formula; system; theory; remark; binding energy (positive if bound) relative to interstitial F 5.5 Å into the amorphous SiO2 (Fermi level at the VBM of Si) [eV]; binding energy (positive if bound) relative to interstitial F 5.5 Å into the amorphous SiO2 (Fermi level at mid-gap of Si) [eV]; binding energy (positive if bound) relative to interstitial F 5.5 Å into the amorphous SiO2 (Fermi level at the CBM of Si) [eV]
N dangling bond (backed by two Si) with added F near the interface of nitrided SiO2 on Si(001); depth in a-SiO2 = 2.0 Å, relative to interface 2; HSE; "one site in one model; the site was built around H, so may be tight; a lower structure may be missing; not checked against measurements"; 0.10; -1.03; -2.15